| Formula | Symmetry | Theory | Remark | Bulk modulus [GPa] |
|---|---|---|---|---|
| Al1 La2 Si2 | Immm | LDA | - | 79 |
| Cu4 In3 La1 O8 | R3̄m | PBEsol | - | 125 |
| Cu2 Mg3 Pt1 | P4/mmm | MACE-MPA-0 (machine-learned potential) | doubtful: the cell is unstable against strain in DFT | 78 |
| ZnHf4InC2 | P-6m2 | SevenNet-0 (machine-learned potential) | - | 122 |
| Co5 V1 | Cmmm | PBEsol | doubtful | 235 |
| As1 Be1 Rb1 | P6̄m2 | PBEsol | - | 41 |
| Mg1 Sc1 Si2 | P4/mmm | HISS | - | 87 |
| Cs2P2S5O | Imm2 | MACE-MPA-0+D3(BJ) (machine-learned potential) | - | 12 |
| ordered Lu₂Te₀.₅S₂.₅ | Pm | PBEsol | - | 49 |
| Mn1 N2 Ni5 Sn2 | I4/mmm | PBEsol | - | 193 |
| Be1 Ru1 Ti2 | P4/mmm | PBEsol | - | 179 |
| Cu2 Na2 Te4 Ti1 | C2/m | PBEsol | - | 37 |
| ordered Mg₁.₅Zn₀.₅SnO₄ | R3̄m | PET-OMAD-S (machine-learned potential) | - | 154 |
| Ir1 Rh1 W2 | P4/mmm | HSE06 | - | 353 |
| Al3 Co2 Fe4 Si3 | Imm2 | HSE06 | - | 249 |
| As4 C1 Sn2 | Aea2 | PET-OMat-S (machine-learned potential) | - | 20 |
| Mn2IrGe | P4/mmm | PBEsol | - | 226 |
| Rb4 Sb2 Zn1 | R3̄m | PBEsol | - | 12 |
| Br4 In3 Tl1 | Cmmm | MACE-MPA-0 (machine-learned potential) | - | 20 |
| Ag3 F3 O3 W1 | R3 | HSE06 | - | 44 |
| Mg2ZnCdS4 | I-4 | PBEsol | - | 63 |
| Hg1 O3 Pb1 | R3c | PBEsol | - | 124 |
| Sc2 Zn1 Zr1 | P4/mmm | HSE06 | - | 75 |
| La1 Y1 | P4/mmm | PET-OMAD-S (machine-learned potential) | - | 30 |